Simulation summary

Within r2SCAN+rVV10, the reaction Zr-O + NH3 → Zr-NH2 + H-O of one molecule with one Zr-O bond in amorphous ZrO2 (at one 2.03 Å bond picked for a low transition state, with the attacked Zr bonded to 7 O, and the leaving O to 3 Zr at angles of 106° and 110° to the bond, with the molecule beside it, before it reacts) (remark: a learned potential made the glass; other bonds change too) is found to have a Bader charge of the attacked Zr of 2.64 e, a Bader charge of the leaving O of -1.29 e, a Bader charge of the molecule's N of -1.40 e and a Bader charge of the transferred H of 0.47 e. The reaction Zr-O + H2O → Zr-OH + H-O of one molecule with one Zr-O bond in amorphous Zr2Al2O7 (at one 1.97 Å bond picked for a low product, with the attacked Zr bonded to 6 O, and the leaving O to 3 Zr at angles of 104° and 146° to the bond, in the product) was studied in r2SCAN+rVV10 (remark: a learned potential made the glass; other bonds change too; the molecule splits at another bond first; the attacked bond doesn't fully break), where its Bader charge of the attacked Zr equals 2.65 e, its Bader charge of the leaving O equals -1.35 e, its Bader charge of the molecule's O equals -1.39 e and its Bader charge of the transferred H equals 0.64 e. Within r2SCAN+rVV10, the reaction Zr-O + H2O → Zr-OH + H-O of one molecule with one Zr-O bond in amorphous ZrSiO4 (at one 2.12 Å bond picked as typical, with the attacked Zr bonded to 7 O, and the leaving O to 3 Zr at angles of 109° and 132° to the bond, before the molecule comes) (remark: a learned potential made the glass) is found to have a Bader charge of the attacked Zr of 2.70 e and a Bader charge of the leaving O of -1.31 e.